[AM05] PtPd₄ (R3̄m), -1% uniaxial strain along [0001]: calculated band gap = 0.00 eV
[HSE06] BaVS₃ (P6₃/mmc): calculated band gap = 0.00 eV
[HSE06@PBE] MgSnSSe (R3m): calculated band gap = 0.92 eV
[HSE06] MnSe (R-3m), +2% biaxial strain in the (0001) plane, other dimensions held: calculated band gap = 2.62 eV; vs expt.: unstrained MnSe (NaCl type, Fm-3m): band gap 2.5 eV
[SCAN] ordered In₀.₅Al₀.₅N (R3̄m): calculated band gap = 2.43 eV; vs expt.: In0.5Al0.5N (alloy, wurtzite, P63mc): optical gap 2.56 eV (film, sputtered on sapphire, degenerate n-type 10^20-10^21 cm-3, Burstein-Moss shifted)
[GW (G0W0 from PBE)] tetragonal HfO₂, -3% biaxial strain in the (110) plane, other dimensions held: calculated band gap = 6.17 eV; vs expt.: unstrained HfO2 (phase not stated): band gap 5.8 eV (approximate)
[PBE+D3(BJ)] ZrTiSe4 (P2/m), +3% biaxial strain in the (100) plane, other dimensions held: calculated band gap = 0.00 eV
[PBE0] S (P3₂21): calculated band gap = 3.76 eV; vs expt.: S (native sulfur, Fddd): band gap 2.6 eV (approximate)
[PBEsol+U] Bi₂RuAlO₆ (P4/mmm): calculated band gap = 0.00 eV
[r²SCAN] WMo₆CrN₈ (Pm), +2% biaxial strain in the (001) plane, other dimensions held: calculated band gap = 0.00 eV
[HSE06@PBE] KLaZr2O6 (I-42m), at 4.5 GPa: calculated band gap = 5.96 eV
[LDA] ZnIn₂SiO₆ (I4/m): calculated band gap = 0.85 eV